Crystal, Case, Functional, Remark, Transition level above valence band of GaAs (+3/+2) [eV], Transition level above valence band of GaAs (+3/+1) [eV], Transition level above valence band of GaAs (+2/+1) [eV]
As vacancy close to the interface between Al2O3 and the As-terminated GaAs(001) surface, "6.5 Å into the GaAs from interface 1, the upper As-terminated (001) face of GaAs against Al2O3, at a site bonded to 4 Ga", TASK, one site in one model; one charge is only metastable; the same calculation in HSE06 missed its lab check, -0.22, -0.45, -0.69